## Nb2TaTiSi2 (space group Immm)
HSE03 results
calculated band gap E_g: 0.0 eV

## LuSc2InN4 (space group P4/mmm)
r2SCAN meta-GGA results
remark: doubtful
directionally averaged hole effective mass (harmonic mean): 0.277 mₑ

## trigonal RbLiZnF₆ (rubidium lithium zinc fluoride) (space group P312), under uniaxial strain of -0.75% in the [0001] direction
r2SCAN meta-GGA results
mean lateral strain ε_lat: 0.221 %

## cubic Mo₂Rh intermetallic (space group Fd3̄m)
HSE06 hybrid DFT results
calculated band gap E_g: 0.0 eV

## tetragonal MgCuZn₂ intermetallic (space group I4/mmm)
HSE06 hybrid DFT results
formation energy from the elements: -0.1 eV/atom

## monoclinic S₂Se₄V₂Zr (space group C2)
rVV10+SOC results
net magnetic moment μ: 0.2 μ_B/atom

## tetragonal Ta₂WB₂ (tantalum tungsten boride) (space group P4/mbm)
r2SCAN meta-GGA results
atomic volume: 12 Å3/atom

## tetragonal Hf₃Si₂ (hafnium silicide) (space group P4/mbm), +0.5% (001) biaxial strain
r2SCAN meta-GGA results
lattice strain perpendicular to the (001) planes: -0.492 %

## monoclinic Pb₄SSeSn₂Te₄ (space group Cm)
DFT-LDA results
remark: doubtful: the gap is so narrow that the bands may be inverted
directionally averaged hole effective mass (harmonic mean): 0.073 mₑ

## IrSi (space group P4/nmm)
HSEsol+SOC results
calculated band gap E_g: 0.0 eV

## monoclinic Li₃Mg₂BiO₆ (lithium magnesium bismuth oxide) (space group C2/m)
GGA-PBEsol results
remark: doubtful
directionally averaged hole effective mass (harmonic mean): 1.599 mₑ

## Ti5Pd (space group Cmmm)
DFT-LDA results
atomic volume: 16 Å3/atom